Simulation summary

formula & symmetry & system & functional & remark & result & lab value \\
\hline
thortveitite-type Mg₂As₂O₇ & - & - & LDA & doubtful & hole mass (harmonic mean over directions) 1.329 m_e & - \\
CoRh2O4 & Fd-3m & +2% biaxial strain in the (001) plane & PBEsol+U & doubtful & hole mass (harmonic mean over directions) 4.308 m_e & - \\
hexagonal YAlO3 & P63/mmc & - & PBE & - & hole mass (harmonic mean over directions) 1.194 m_e & - \\
beta-GaN & - & under biaxial strain of +3% in the (110) plane, other dimensions fixed & rev-vdW-DF2 & - & hole mass (harmonic mean over directions) 0.245 m_e; energy relative to the unstrained cell 26.59 meV/atom; mean in-plane stress, positive in tension 11.21 GPa & unstrained GaN (wurtzite, P63mc): hole mass 0.8 m_e \\
Cd₂SeTe & No. 156 & +1.6% (0001) biaxial strain & PBE & doubtful: the gap is so narrow that the bands may be inverted & hole mass (harmonic mean over directions) 0.110 m_e & - \\
Na2H3CO4F & P21/m & +2% biaxial strain in the (010) plane & vdW-DF-cx & doubtful & hole mass (harmonic mean over directions) 6.452 m_e & - \\
tetragonal perovskite TiBaO₃ & - & under uniaxial strain of +0.5% in the [100] direction & optB86b-vdW & doubtful & hole mass (harmonic mean over directions) 1.232 m_e & - \\
CdZn3S2Te2 & P-4m2 & -0.8% biaxial strain in the (001) plane & LDA & doubtful & hole mass (harmonic mean over directions) 0.228 m_e & - \\
Al₂PAs & No. 160 & - & PBE & - & hole mass (harmonic mean over directions) 0.277 m_e; shear modulus (Hill average) 43.31 GPa; Young's modulus (Hill average) 108.9 GPa; elastic constant C11 140.3 GPa; elastic constant C12 46.07 GPa & - \\
AlYN₂ & No. 123 & - & PBEsol & - & hole mass (harmonic mean over directions) 0.222 m_e; shear modulus (Hill average) 139.5 GPa; Young's modulus (Hill average) 335.0 GPa; elastic constant C11 376.4 GPa; elastic constant C12 76.67 GPa & - \\
Ta2O5 & Cmmm & +1.5% uniaxial strain along [010] & PBEsol & - & hole mass (harmonic mean over directions) 2.216 m_e; energy relative to the unstrained cell 2.449 meV/atom; uniaxial stress, positive in tension 3.932 GPa & - \\
Al₃InO₆ & No. 8 & using the InGa₃O₆ cell parameters & PBEsol & - & hole mass (harmonic mean over directions) 4.746 m_e & - \\
TiZrPbSrO₆ & No. 25 & +3% [001] uniaxial strain, lateral dimensions fixed & SCAN & - & hole mass (harmonic mean over directions) 0.595 m_e & - \\
CaBaOSe & No. 123 & external pressure of 3 GPa & PBE & doubtful & hole mass (harmonic mean over directions) 1.050 m_e & - \\
CaSrAsI & No. 25 & +1% (001) biaxial strain & optB88-vdW & - & hole mass (harmonic mean over directions) 0.842 m_e & - \\
ZrGeSi2O8 & C2/m & - & PBEsol & - & hole mass (harmonic mean over directions) 1.481 m_e; shear modulus (Hill average) 137.1 GPa; Young's modulus (Hill average) 348.4 GPa; Poisson's ratio (Hill average) 0.271; longitudinal speed of sound in a polycrystal 9.239 km/s & - \\
MoWS₄ & No. 187 & [1-100], [0001] shear strain component = +5.4% & LDA & - & hole mass (harmonic mean over directions) 0.686 m_e; energy relative to the unstrained cell 2.950 meV/atom; shear stress 0.839 GPa & - \\
In₅P₂As₃ & No. 5 & - & r2SCAN & - & hole mass (harmonic mean over directions) 0.086 m_e & - \\
MgZn2Se3 & Imm2 & - & PBE & - & hole mass (harmonic mean over directions) 0.319 m_e & - \\
Pb₂BiKO₆ & No. 121 & - & r2SCAN+rVV10 & doubtful & hole mass (harmonic mean over directions) 2.514 m_e & - \\
zinc blende SiC & - & under uniaxial strain of +2% in the [110] direction & PW91 & - & hole mass (harmonic mean over directions) 0.490 m_e; energy relative to the unstrained cell 5.615 meV/atom; uniaxial stress, positive in tension 8.554 GPa & unstrained SiC (3C, F-43m): hole mass 0.45 m_e \\
MgGeO2 & P4mm & at 6 GPa & GLLB-SC & doubtful & hole mass (harmonic mean over directions) 2.181 m_e & - \\
ZrSi₃O₈ & No. 10 & - & r2SCAN & - & hole mass (harmonic mean over directions) 1.722 m_e; shear modulus (Hill average) 170.0 GPa; Young's modulus (Hill average) 424.1 GPa; Poisson's ratio (Hill average) 0.248; longitudinal speed of sound in a polycrystal 10.41 km/s & - \\
double perovskite AlLiNa₂H₆ & - & under uniaxial strain of +2% in the [110] direction & r2SCAN & doubtful & hole mass (harmonic mean over directions) 0.644 m_e & - \\